When the (001) surface of monoclinic Pd2Au2AgCu2 in #12 (5.9 Å film) is calculated with HSEsol, the computed band gap is 0.00 eV.